pre-reactive complex for the silylation reaction ScCl3 + SiH2Cl2 → Sc(SiHCl2)Cl2 + HCl in the gas phase, multiplicity = 1 by ωB97X-D3(BJ) → scandium–chlorine distance for the bond that the reaction cleaves 2.30 Å, Sc–Cl Mayer BO (bond cleaved in the reaction) 0.97, hydrogen–silicon distance for the bond that the reaction cleaves 1.47 Å, H–Si Mayer BO (bond cleaved in the reaction) 0.95, Sc-Si internuclear distance for the bond formed in going from reactants to products 3.53 Å, Mayer bond order of the Sc–Si bond formed in the reaction 0.00
gaseous ScCl2(OtBu) by PBE0-D3(BJ) → Sc-L bond length (L bound through Cl) 2.306 Å, Sc-L bond length (L bound through O) 1.813 Å, intrinsic atomic orbital charge on the central Sc 1.35 e, Bader charge of the central Sc atom 2.04 e